First-principles data

compound, system, method, remark, segregation energy from its most stable site in bulk Ru (negative if bound) (most stable site) [eV]
Ag guest atoms at the symmetric (10-12)[1-210] tilt boundary of hcp Ru, number of solute atoms per unit GB area = 1.46 nm⁻², RPBE, the same calculation in r2SCAN missed its lab check, -0.62